DFT results

amorphous HfO₂ surface with an OH density of 6.7 nm⁻², reaction O-H* + MoO2Cl2 → O-MoO2Cl* + HCl at a full inhibitor layer of (dimethylamino)trimethylsilane (bound by SiMe3(NMe2) + H* → SiC3H9* + C2H7N; 2.5 per nm²), less one molecule per cell,, A = 1.19 nm², P = 10 Pa
functional: transition-state theory on HSE06-D3(BJ)//r²SCAN+rVV10
remark: not checked against measurements; one patch of a glass that a learned potential made; with estimated vibrations
Arrhenius activation energy referenced to the adsorbed state at 400 °C: 0.73 eV
log10 of the forward rate constant from the adsorbed state (s⁻¹) at 400 °C: 7.8
log10(k_−1/s⁻¹) for the reverse step at 400 °C: 9.6
Arrhenius activation energy for desorption of the gaseous product at 400 °C: 0.37 eV
log10 of the desorption rate constant of the gaseous product in s⁻¹ at 400 °C: 12.9
log10 of the reactive sticking coefficient at 400 °C: 0.0

amorphous Al2O3 with 7.2 OH per nm², carrying the product of MoF6 → MoF5* + F* (with one of the surface's O pulled off it and onto the Mo in the product's settled form, so that the unit has no bond to the surface), reaction MoOF5* + H2 → MoHOF4* + HF, A = 1.11 nm², P = 10 Pa
functional: transition-state theory on HSE06-D3(BJ)//r²SCAN+rVV10
remark: not checked against measurements; one patch of a glass that a learned potential made; the precursor's own reaction is doubtful; the slab has a lower form
Arrhenius activation energy referenced to the adsorbed state at 250 °C: 1.68 eV
log10 of the forward rate constant from the adsorbed state (s⁻¹) at 250 °C: -5.3
log10(k_−1/s⁻¹) for the reverse step at 250 °C: 3.0
Arrhenius activation energy for desorption of the gaseous product at 250 °C: 0.42 eV
log10 of the desorption rate constant of the gaseous product in s⁻¹ at 250 °C: 11.7
log10 of the reactive sticking coefficient at 250 °C: -18.6

amorphous SiO₂ surface with an OH density of 4.1 nm⁻², reaction O-H* + MoOF4 → O-MoOF3* + HF at a full inhibitor layer of bis(dimethylamino)dimethylsilane (bound by SiMe2(NMe2)2 + H* → SiC4H12N* + C2H7N; 2.1 per nm²), A = 1.45 nm², P = 10 Pa
functional: transition-state theory on r²SCAN+rVV10
remark: not checked against measurements; one patch of a glass that a learned potential made; the slab has a lower form; with estimated vibrations
Arrhenius activation energy referenced to the adsorbed state at 400 °C: 1.19 eV
log10 of the prefactor of the reaction from the adsorbed state in s⁻¹ at 400 °C: 13.2
log10 of the forward rate constant from the adsorbed state (s⁻¹) at 400 °C: 4.3
log10(k_−1/s⁻¹) for the reverse step at 400 °C: 11.1
log10 of the reactive sticking coefficient at 400 °C: -5.6

bare Ru(0001) slab, reaction [C4H10O3P]H* + Hf(NMe2)4 → [C4H10O3P]Hf(NMe2)3* + HNMe2 (Hf(NMe2)4 = tetrakis(dimethylamido)hafnium) at a full inhibitor layer of butylphosphonic acid (bound by BuPO3H2 → PC4H10O3* + ½ H2; 5.7 per nm²), less one molecule per cell,, A = 1.57 nm², P = 10 Pa
functional: transition-state theory on r²SCAN+rVV10
remark: not checked against measurements; a lower path may exist; an inhibitor lifts off the surface, over an unknown barrier; from a constrained structure, not a true saddle; the reference layer relaxed to a lower form; with estimated vibrations
Arrhenius activation energy referenced to the adsorbed state at 250 °C: 1.07 eV
log10 of the prefactor of the reaction from the adsorbed state in s⁻¹ at 250 °C: 8.6
log10 of the forward rate constant from the adsorbed state (s⁻¹) at 250 °C: -1.7
log10 of the reactive sticking coefficient at 250 °C: -15.7

amorphous Si₃N₄ surface with 4.3 NH₂ nm⁻² and 4.3 NH nm⁻², reaction Ru(PhEt)(Et-chd) → Ru(PhEt)* + Et-chd (Ru(PhEt)(Et-chd) = (1-ethyl-1,4-cyclohexadiene)(ethylbenzene)ruthenium) at a full inhibitor layer of butanal (bound by butanal → C4H8O*; 0.9 per nm²), A = 1.16 nm², P = 10 Pa
functional: transition-state theory on HSE06-D3(BJ)//r²SCAN+rVV10
remark: not checked against measurements; from a constrained structure, not a true saddle; its edge-sharing tetrahedra may be unusually reactive; one patch of a glass that a learned potential made; the slab has a lower form; with estimated vibrations
Arrhenius activation energy referenced to the adsorbed state at 250 °C: 1.84 eV
log10 of the forward rate constant from the adsorbed state (s⁻¹) at 250 °C: -1.8
log10 of the reactive sticking coefficient at 250 °C: -15.5

native oxide of tungsten, modeled as amorphous WO₃ with 4.1 OH per nm², reaction O-H* + MoO2Cl2 → O-MoO2Cl* + HCl at a full inhibitor layer of (dimethylamino)trimethylsilane (bound by SiMe3(NMe2) + H* → SiC3H9* + C2H7N; 2.7 per nm²), less one molecule per cell,, A = 1.46 nm², P = 10 Pa
functional: transition-state theory on optB88-vdW//r²SCAN+rVV10
remark: not checked against measurements; one patch of a glass that a learned potential made; with estimated vibrations
Arrhenius activation energy referenced to the adsorbed state at 400 °C: 1.41 eV
log10 of the forward rate constant from the adsorbed state (s⁻¹) at 400 °C: 2.7
log10(k_−1/s⁻¹) for the reverse step at 400 °C: 9.5
log10 of the reactive sticking coefficient at 400 °C: -9.3

bare Mo(110) slab, reaction Ru(EtCp)2 → C14H17Ru* + H* (by C-H scission; Ru(EtCp)2 = bis(ethylcyclopentadienyl)ruthenium) at a full inhibitor layer of butanal (bound by butanal → C4H7O* + ½ H2; 5.9 per nm²), less one molecule per cell,, A = 1.54 nm², P = 10 Pa
functional: transition-state theory on r²SCAN+rVV10
remark: not checked against measurements; with estimated vibrations
Arrhenius activation energy referenced to the adsorbed state at 250 °C: 1.60 eV
log10 of the prefactor of the reaction from the adsorbed state in s⁻¹ at 250 °C: 12.9
log10 of the forward rate constant from the adsorbed state (s⁻¹) at 250 °C: -2.5
log10(k_−1/s⁻¹) for the reverse step at 250 °C: 5.4
log10 of the reactive sticking coefficient at 250 °C: -15.1

bare W(110) slab, reaction C6H13S* + H2O → HexSH + OH* at a full inhibitor layer of hexanethiol (bound by HexSH → C6H13S* + ½ H2; 6.1 per nm²), A = 1.48 nm², P = 10 Pa
functional: transition-state theory on optB88-vdW//r²SCAN+rVV10
remark: r2SCAN+rVV10 missed its lab check on layers' densities and losses; a higher saddle may lie on the way; an unconfirmed saddle; includes a rearrangement of the surface; the reference surface relaxed to a lower form; the saddle may be that of another motion; with estimated vibrations
Arrhenius activation energy referenced to the adsorbed state at 250 °C: 0.89 eV
log10 of the forward rate constant from the adsorbed state (s⁻¹) at 250 °C: 6.4

bare Cu(111) slab, reaction RuO4 → RuO3* + O* at a full inhibitor layer of 2,2,6,6-tetramethyl-3,5-heptanedione (enol) (bound by Hthd → C11H19O2* + ½ H2; 1.3 per nm²), A = 1.48 nm², P = 10 Pa
functional: transition-state theory on rev-vdW-DF2//r²SCAN+rVV10
remark: not checked against measurements; from a constrained structure, not a true saddle; the inhibitors move aside, over an unknown barrier; with estimated vibrations
Arrhenius activation energy referenced to the adsorbed state at 250 °C: 0.61 eV
log10 of the forward rate constant from the adsorbed state (s⁻¹) at 250 °C: 7.3
log10(k_−1/s⁻¹) for the reverse step at 250 °C: 12.5
log10 of the site-normalized forward reaction rate in s⁻¹ at 250 °C, treating the reaction as irreversible: 4.3

disordered RuO₂ on Ru(0001) with an OH density of 3.8 nm⁻² (ruthenium native-oxide model), reaction O-H* + Ru(EtCp)2 → O-Ru(EtCp)* + EtCpH (Ru(EtCp)2 = bis(ethylcyclopentadienyl)ruthenium) at a full inhibitor layer of (dimethylamino)trimethylsilane (bound by SiMe3(NMe2) + H* → SiC3H9* + C2H7N; 2.5 per nm²), A = 1.57 nm², P = 10 Pa
functional: transition-state theory on rev-vdW-DF2//r²SCAN+rVV10
remark: not checked against measurements; a lower path may exist; a surface atom is drawn up, over an unknown barrier; an unconfirmed saddle; its electronic state is in doubt; one patch of a glass that a learned potential made; with estimated vibrations
Arrhenius activation energy referenced to the adsorbed state at 250 °C: 3.34 eV
log10 of the forward rate constant from the adsorbed state (s⁻¹) at 250 °C: -19.5
log10(k_−1/s⁻¹) for the reverse step at 250 °C: 5.9
log10 of the reactive sticking coefficient at 250 °C: -32.8

Cu2O(100) with 5.6 bridging OH per nm² (a model of copper's native oxide), reaction [C2H5O]* + HfCl4 → Cl* + [C2H5O]HfCl3 at a full inhibitor layer of ethanol (bound by EtOH + OH* → C2H5O* + H2O; 5.6 per nm²), less one molecule per cell,, 1.43 nm² cell, gas at 10 Pa
functional: transition-state theory on rev-vdW-DF2//r²SCAN+rVV10
remark: not checked against measurements; from a constrained structure, not a true saddle; with estimated vibrations
Arrhenius activation energy referenced to the adsorbed state at 250 °C: 0.86 eV
log10 of the forward rate constant from the adsorbed state (s⁻¹) at 250 °C: 4.9
log10 of the reactive sticking coefficient at 250 °C: -6.3

amorphous MoO₃ with 4.1 OH/nm² (model of the native oxide on Mo), reaction O-H* + Si(nPr)(OMe)3 → O-Si(nPr)(OMe)2* + MeOH (Si(nPr)(OMe)3 = trimethoxy(propyl)silane), A = 1.46 nm², P = 10 Pa
functional: transition-state theory on optB88-vdW//r²SCAN+rVV10
remark: r2SCAN+rVV10 missed its lab check on sticking probabilities; a lower path may exist; one patch of a glass that a learned potential made
Arrhenius activation energy referenced to the adsorbed state at 250 °C: 0.98 eV
log10 of the forward rate constant from the adsorbed state (s⁻¹) at 250 °C: 2.4
log10(k_−1/s⁻¹) for the reverse step at 250 °C: 3.4
log10 of the reactive sticking coefficient at 250 °C: -6.5

pristine (100) surface of TiN, reaction Mo(PhEt)2 → C16H19Mo* + H* (by C-H scission, on the surface's metal atoms; Mo(PhEt)2 = bis(ethylbenzene)molybdenum) at a full inhibitor layer of pyridine (bound by pyridine → C5H4N* + ½ H2; 4.5 per nm²), A = 1.78 nm², P = 10 Pa
functional: transition-state theory on optB88-vdW//r²SCAN+rVV10
remark: not checked against measurements; its electronic state is in doubt; other bonds change too; the inhibitors move aside, over an unknown barrier; with estimated vibrations
Arrhenius activation energy referenced to the adsorbed state at 250 °C: 2.49 eV
log10 of the forward rate constant from the adsorbed state (s⁻¹) at 250 °C: -11.2
log10(k_−1/s⁻¹) for the reverse step at 250 °C: -4.0

a-Si₂N₂O surface with 1.7 NH₂ nm⁻², 3.4 OH nm⁻² and 3.4 NH nm⁻², reaction O-H* + MoF6 → O-MoF5* + HF, A = 1.18 nm², P = 10 Pa
functional: transition-state theory on rev-vdW-DF2//r²SCAN+rVV10
remark: this method missed its lab check on sticking probabilities; includes a surface proton's move; its edge-sharing tetrahedra may be unusually reactive; one patch of a glass that a learned potential made; the slab has a lower form
Arrhenius activation energy referenced to the adsorbed state at 250 °C: 0.66 eV
log10 of the forward rate constant from the adsorbed state (s⁻¹) at 250 °C: 6.7

wz-CoO(0001) with 5.7 bridging OH nm⁻², as a model of the native oxide on cobalt, reaction O-H* + Ru(tmm)(CO)3 → O-Ru(CO)3(tmm·H)* (Ru(tmm)(CO)3 = tricarbonyl(trimethylenemethane)ruthenium) at a full inhibitor layer of acetic acid (bound by AcOH + OH* → C2H3O2* + H2O; 5.7 per nm²), less one molecule per cell,, A = 1.40 nm², P = 10 Pa
functional: transition-state theory on optB88-vdW//r²SCAN+rVV10
remark: not checked against measurements; a higher saddle may lie on the way; an unconfirmed saddle; this method nearly closes the oxide's gap; with estimated vibrations
Arrhenius activation energy referenced to the adsorbed state at 250 °C: 1.42 eV
log10 of the forward rate constant from the adsorbed state (s⁻¹) at 250 °C: -1.2
log10 of the reactive sticking coefficient at 250 °C: -11.5

hydroxylated monoclinic ZrO2(-111), with 4.5 bridging OH per nm², reaction O-H* + HfCl4 → O-HfCl3* + HCl at a full inhibitor layer of (dimethylamino)trimethylsilane (bound by SiMe3(NMe2) + H* → SiC3H9* + C2H7N; 3.0 per nm²), less one molecule per cell,, 1.33 nm² cell, gas at 10 Pa
functional: transition-state theory on rev-vdW-DF2//r²SCAN+rVV10
remark: not checked against measurements; with estimated vibrations
Arrhenius activation energy referenced to the adsorbed state at 250 °C: 0.61 eV
log10 of the forward rate constant from the adsorbed state (s⁻¹) at 250 °C: 7.3
log10(k_−1/s⁻¹) for the reverse step at 250 °C: 7.5
log10 of the reactive sticking coefficient at 250 °C: 0.0